{"formula": "TcWTi", "sg": "Cmcm", "xc": "r2SCAN meta-GGA", "electric field gradient (EFG) Vzz at technetium nuclei [×10²¹ V/m²]": 2.07, "EFG asymmetry parameter η at the Tc site": 0.84, "Tc quadrupolar coupling magnitude [MHz]": 6.47, "highest pure quadrupole resonance frequency of technetium [MHz]": 1.01}
{"formula": "LaNi2Ge2", "sg": "I4/mmm", "xc": "r2SCAN meta-GGA", "electric field gradient (EFG) Vzz at lanthanum nuclei [×10²¹ V/m²]": -1.83, "EFG asymmetry parameter η at the La site": 0.00, "La quadrupolar coupling magnitude [MHz]": 9.12, "highest pure quadrupole resonance frequency of lanthanum [MHz]": 1.95, "electric field gradient (EFG) Vzz at nickel nuclei [×10²¹ V/m²]": 0.61, "EFG asymmetry parameter η at the Ni site": 0.00}
{"formula": "C18H8F16I2N4", "sg": "P-1", "xc": "r²SCAN+rVV10", "electric field gradient (EFG) Vzz at iodine nuclei [×10²¹ V/m²]": 128, "EFG asymmetry parameter η at the I site": 0.01, "I quadrupolar coupling magnitude [MHz]": 2132, "highest pure quadrupole resonance frequency of iodine [MHz]": 640}
{"formula": "Zn2CdK2O4", "sg": "C2/m", "xc": "r2SCAN meta-GGA", "electric field gradient (EFG) Vzz at zinc nuclei [×10²¹ V/m²]": 6.44, "EFG asymmetry parameter η at the Zn site": 0.34, "Zn quadrupolar coupling magnitude [MHz]": 19.0, "highest pure quadrupole resonance frequency of zinc [MHz]": 5.57}
{"formula": "Ir3Ru2Y2B4", "sg": "Fmmm", "xc": "r2SCAN meta-GGA", "electric field gradient (EFG) Vzz at boron nuclei [×10²¹ V/m²]": 0.96, "EFG asymmetry parameter η at the B site": 0.64, "B quadrupolar coupling magnitude [MHz]": 0.940, "highest pure quadrupole resonance frequency of boron [MHz]": 0.501}
{"formula": "AlPTe4", "sg": "P-42c", "xc": "r²SCAN+rVV10", "electric field gradient (EFG) Vzz at tellurium nuclei [×10²¹ V/m²]": 70.1, "EFG asymmetry parameter η at the Te site": 0.34}
{"formula": "Co4YCaGe4", "sg": "P4/mmm", "xc": "r2SCAN meta-GGA", "electric field gradient (EFG) Vzz at cobalt nuclei [×10²¹ V/m²]": -3.05, "EFG asymmetry parameter η at the Co site": 0.06, "Co quadrupolar coupling magnitude [MHz]": 31.0, "highest pure quadrupole resonance frequency of cobalt [MHz]": 6.64}
{"formula": "PdScY2", "sg": "P4/mmm", "xc": "r2SCAN meta-GGA", "electric field gradient (EFG) Vzz at yttrium nuclei [×10²¹ V/m²]": 1.83, "EFG asymmetry parameter η at the Y site": 0.00, "electric field gradient (EFG) Vzz at scandium nuclei [×10²¹ V/m²]": 0.85, "EFG asymmetry parameter η at the Sc site": 0.00, "Sc quadrupolar coupling magnitude [MHz]": 4.52, "highest pure quadrupole resonance frequency of scandium [MHz]": 0.968}
{"formula": "Pd2Yb5", "sg": "C2/c", "xc": "r2SCAN meta-GGA", "electric field gradient (EFG) Vzz at palladium nuclei [×10²¹ V/m²]": 4.51, "EFG asymmetry parameter η at the Pd site": 0.28, "Pd quadrupolar coupling magnitude [MHz]": 72.0, "highest pure quadrupole resonance frequency of palladium [MHz]": 21.3}
{"formula": "AuAgBr2", "sg": "C2/m", "xc": "r²SCAN+rVV10", "electric field gradient (EFG) Vzz at silver nuclei [×10²¹ V/m²]": 9.79, "EFG asymmetry parameter η at the Ag site": 0.02, "electric field gradient (EFG) Vzz at bromine nuclei [×10²¹ V/m²]": 36.7, "EFG asymmetry parameter η at the Br site": 0.06, "Br quadrupolar coupling magnitude [MHz]": 274, "highest pure quadrupole resonance frequency of bromine [MHz]": 137}
{"formula": "Y4GaTeSe2", "sg": "P2/m", "xc": "r²SCAN+rVV10", "electric field gradient (EFG) Vzz at gallium nuclei [×10²¹ V/m²]": 3.71, "EFG asymmetry parameter η at the Ga site": 0.17, "Ga quadrupolar coupling magnitude [MHz]": 15.3, "highest pure quadrupole resonance frequency of gallium [MHz]": 7.70, "electric field gradient (EFG) Vzz at tellurium nuclei [×10²¹ V/m²]": 4.56, "EFG asymmetry parameter η at the Te site": 0.59}
{"formula": "Sc3NbRu4", "sg": "I4/mmm", "xc": "r2SCAN meta-GGA", "electric field gradient (EFG) Vzz at niobium nuclei [×10²¹ V/m²]": -0.60, "EFG asymmetry parameter η at the Nb site": 0.00, "Nb quadrupolar coupling magnitude [MHz]": 4.62, "highest pure quadrupole resonance frequency of niobium [MHz]": 0.770}
{"formula": "Ag9GaAl2", "sg": "P4/mmm", "xc": "r2SCAN meta-GGA", "electric field gradient (EFG) Vzz at gallium nuclei [×10²¹ V/m²]": 0.65, "EFG asymmetry parameter η at the Ga site": 0.00, "Ga quadrupolar coupling magnitude [MHz]": 2.71, "highest pure quadrupole resonance frequency of gallium [MHz]": 1.35, "electric field gradient (EFG) Vzz at aluminum nuclei [×10²¹ V/m²]": 0.09, "EFG asymmetry parameter η at the Al site": 0.00}
{"formula": "Sn3SrBa", "sg": "Cmcm", "xc": "r2SCAN meta-GGA", "electric field gradient (EFG) Vzz at barium nuclei [×10²¹ V/m²]": -4.41, "EFG asymmetry parameter η at the Ba site": 0.09, "Ba quadrupolar coupling magnitude [MHz]": 25.1, "highest pure quadrupole resonance frequency of barium [MHz]": 12.6, "electric field gradient (EFG) Vzz at strontium nuclei [×10²¹ V/m²]": 1.29, "EFG asymmetry parameter η at the Sr site": 0.63}
{"formula": "K2Mg(CO3)2·4H2O", "sg": "P21/c", "xc": "r²SCAN+rVV10", "electric field gradient (EFG) Vzz at potassium nuclei [×10²¹ V/m²]": 1.57, "EFG asymmetry parameter η at the K site": 0.27, "K quadrupolar coupling magnitude [MHz]": 2.29, "highest pure quadrupole resonance frequency of potassium [MHz]": 1.16, "electric field gradient (EFG) Vzz at magnesium nuclei [×10²¹ V/m²]": -0.52, "EFG asymmetry parameter η at the Mg site": 0.51}
{"formula": "NpNa2CsI8", "sg": "P2/m", "xc": "r²SCAN+U", "electric field gradient (EFG) Vzz at cesium nuclei [×10²¹ V/m²]": 4.54, "EFG asymmetry parameter η at the Cs site": 0.89, "Cs quadrupolar coupling magnitude [MHz]": 0.377, "highest pure quadrupole resonance frequency of cesium [MHz]": 0.074, "electric field gradient (EFG) Vzz at sodium nuclei [×10²¹ V/m²]": 0.35, "EFG asymmetry parameter η at the Na site": 0.17}